Simulation summary

Hf5VSi4 in P4/m, #83
functional: DFT (r2SCAN)
plasma energy: 2.17 eV
RMS Fermi velocity: 2.84 ×10⁵ m/s
electrical resistivity times electron MFP: 31.9 ×10⁻¹⁶ Ω m²
plasma frequency along the direction where it is lowest: 2.05 eV
largest principal value of ωp: 2.23 eV
ρλ product along the best axis: 31.2 ×10⁻¹⁶ Ω m²

Hf2TaNbGe2 in Immm, #71
functional: DFT (r2SCAN)
Vzz at the Ge nucleus: -1.62 ×10²¹ V/m²
EFG asymmetry (Ge): 0.46
modulus of the germanium nuclear quadrupole coupling e²Qq/h: 7.69 MHz
highest Ge NQR frequency: 1.26 MHz

CsLi2BrCl2 in Cmcm, #63
functional: r²SCAN+rVV10
modulus of the lithium nuclear quadrupole coupling e²Qq/h: 0.101 MHz
highest Li NQR frequency: 0.056 MHz
Vzz at the Br nucleus: -3.22 ×10²¹ V/m²
EFG asymmetry (Br): 0.38
modulus of the bromine nuclear quadrupole coupling e²Qq/h: 24.0 MHz
highest Br NQR frequency: 12.3 MHz

ScAg3Au12 in P4/mmm, #123
functional: DFT (r2SCAN)
ΔEf: -0.19 eV per atom

KCuThSe2S in Cmcm, #63
functional: r²SCAN+rVV10
energy separation ΔE to the next valence band: 0.00 eV

Sr2Mg5Al5 in Pmmm
functional: DFT (r2SCAN)
imaginary part of the interband dielectric function at 0.5 eV: 64
imaginary part of the interband dielectric function at 0.75 eV: 48
imaginary part of the interband dielectric function at 1 eV: 34
imaginary part of the interband dielectric function at 1.25 eV: 27
imaginary part of the interband dielectric function at 1.5 eV: 27
imaginary part of the interband dielectric function at 2 eV: 24

La2Pd3Ga4Al in P-4m2, #115
functional: DFT (r2SCAN)
Ga 4s orbital occupancy per atom: 1.1
gallium 4s band centre (filled states only, Fermi level at zero): -6.51 eV
Ga 4p orbital occupancy per atom: 2.1
gallium 4p band centre (filled states only, Fermi level at zero): -2.60 eV
Al 3p orbital occupancy per atom: 2.1
aluminum 3p band centre (filled states only, Fermi level at zero): -3.29 eV

GdGa in Cmcm, #63, 155Gd Mössbauer resonance
functional: DFT (r2SCAN)
δ(Gd) relative to the SmPd3 source: 0.40 mm/s
signed quadrupole coupling constant (QCC) of Gd: 1.09 mm/s
Vzz at the Gd nucleus: 2.49 ×10²¹ V/m²
EFG asymmetry (Gd): 0.60